gallium arsenide, Mg substituting for Ga neighboring O substituting for As, charge -2 by r²SCAN → Bader charge of Ga (one atom 4.3 Å from the defect's centre) 0.65 e, Bader charge of As (mean over 4 atoms 4.5 Å from the defect's centre) -0.68 e, Bader charge of Ga (one atom 4.5 Å from the defect's centre) 0.66 e, Bader charge of Ga (mean over 2 atoms 4.7 Å from the defect's centre) 0.65 e
single Ga atom on freestanding 1H-WS2 monolayer with two adjacent S vacancies in the top S layer, where it lands from above by r²SCAN+rVV10 → Bader charge of Ga 0.37 e, Hirshfeld moment of Ga 0.16 μB, net spin moment 1 μB, shortest Ga-S distance 2.75 Å, shortest Ga-W distance 2.90 Å
monoclinic zirconia, Ga substituting for Zr neighboring Ge substituting for Zr, charge -3, atom: Ga with 6 O at 1.93 to 2.31 Å, part of the defect by r²SCAN → Bader charge of Ga (ground state) 1.98 e
gallium nitride, Pt interstitial, charge +4 by r²SCAN → Bader charge of Ga (mean over 2 atoms 3.7 Å from the defect's centre) 1.64 e, Bader charge of N (one atom 3.8 Å from the defect's centre) -1.60 e
ordered Hf0.5Zr0.5O2 (space group Pc, no. 7), Ga substituting for Hf neighboring Ta substituting for Hf, polar orthorhombic phase, Hf and Zr in alternate (001) planes, charge -2, atom: Ga with 5 O at 1.99 to 2.47 Å, part of the defect by r²SCAN → Bader charge of Ga (ground state) 1.06 e
Co(0001) (clean surface), Ga atom (bonded to 3 C, and to 3 Co of the surface) of intact adsorbed GaEt3, coverage 1.19 per nm² by r²SCAN on r²SCAN+rVV10 geometries (remark: at best metastable, as a reacted form is lower) → Bader charge of Ga (ground state) 0.97 e, Bader charge of Ga (with the core hole, counting its charge) 1.02 e, adsorbate's gain of Bader electrons with the core hole (which overstates the charge transfer) 0.82
Pd(111) (clean surface), Ga atom (in C2H5Ga; bonded to C, and to 3 Pd of the surface) of reacted GaEt3 (split into C2H5Ga (on Pd) and 2 × C2H5 (on Pd)), coverage 0.95 per nm² by r²SCAN on r²SCAN+rVV10 geometries (remark: other products may be lower) → Bader charge of Ga (ground state) 0.88 e, Bader charge of Ga (with the core hole, counting its charge) 0.88 e, adsorbate's gain of Bader electrons with the core hole (which overstates the charge transfer) 0.99
zinc sulfide (space group F-43m, no. 216), Ga substituting for Zn at an intrinsic stacking fault (ISF) on (111), charge +1 by r²SCAN → Bader charge of Ga (on the site nearest the fault plane) 1.35 e, distance from Ga to its nearest atom (on the site nearest the fault plane) 2.30 Å, Bader charge of Ga (far from the fault) 1.34 e, distance from Ga to its nearest atom (far from the fault) 2.30 Å
nickel disilicide (space group Fm-3m, no. 225), Ga substituting for Ni by r²SCAN → Bader charge of Ga 0.05 e, magnetic moment of Ga 0 μB, shortest Ga-Si distance 2.48 Å
amorphous InGaZnO4 with 6.9 OH groups/nm², surface Ga atom (bonded to 5 O; 4.4 Å below the adsorbate-free surface's top heavy atom) beside intact adsorbed Pt(MeCp)Me3, coverage 0.86 per nm² by r²SCAN on r²SCAN+rVV10 geometries (remark: one small patch, and a learned potential made the glass; the surface is metastable, as it has a lower form; partly dissociated, with a bond stretched by over 18%; a bond of the surface opens) → Bader charge of Ga (ground state) 1.92 e, Bader charge of Ga (with the core hole, counting its charge) 2.30 e
interstitial Ga in amorphous Ti42Si8N50, relaxed from the largest voids, mean over sites by r²SCAN (remark: a learned potential made the glass) → Bader charge of Ga (at the easiest hop's saddle) 0.88 e, Bader volume of Ga (at the easiest hop's saddle) 14.0 Å³, magnetic moment of Ga (at the easiest hop's saddle) 0 μB, distance from Ga to its nearest atom (at the easiest hop's saddle) 1.92 Å
one Ga atom on free-standing monolayer 1T-PtSe2 with one Pt vacancy, where it lands from below by r²SCAN+rVV10 → Bader charge of Ga 0.80 e, Hirshfeld moment of Ga 0.02 μB, net spin moment 1 μB, shortest Ga-Pt distance 2.38 Å, shortest Ga-Se distance 2.49 Å
adsorbate-free β-Ga2O3(010), surface Ga atom (bonded to 3 O, and to I of the adsorbate; 0.1 Å below the adsorbate-free surface's top heavy atom; one of 2 alike) beside reacted SiH2I2 (split into SiH2 (on O) and 2 × I (on Ga)), coverage 0.73 per nm² by r²SCAN on r²SCAN+rVV10 geometries (remark: the surface is metastable, as it has a lower form; other products may be lower) → Bader charge of Ga (ground state) 1.74 e, Bader charge of Ga (with the core hole, counting its charge) 2.01 e, range of the initial-state Ga 2p3/2 shifts over the like atoms (highest less lowest) 0.33 eV
gallium phosphide, Mg substituting for Ga neighboring the H interstitial, charge 0 by r²SCAN → Bader charge of Ga (mean over 3 atoms 4.1 Å from the defect's centre) 0.80 e, Bader charge of P (mean over 2 atoms 4.2 Å from the defect's centre) -0.80 e, Bader charge of Ga (mean over 2 atoms 4.3 Å from the defect's centre) 0.79 e, Bader charge of P (one atom 5.7 Å from the defect's centre) -0.80 e
Ga-for-Zr substitution in amorphous Ru50Zr50, mean over sites by r²SCAN (remark: a learned potential made the glass) → Bader charge of Ga -0.02 e, Bader volume of Ga 15.8 Å³, magnetic moment of Ga 0 μB, distance from Ga to its nearest atom 2.63 Å
Al3Ni2 (space group P-3m1, no. 164), Ga substituting for Ni by r²SCAN → Bader charge of Ga -1.56 e, magnetic moment of Ga 0 μB, relaxation volume 7.6 Å³, shortest Ga-Al distance 2.53 Å, shortest Ga-Ni distance 2.65 Å
titanium nitride (space group Fm-3m, no. 225), Ga substituting for Ti by r²SCAN → Bader charge of Ga 1.76 e, magnetic moment of Ga 0 μB, shortest Ga-N distance 2.09 Å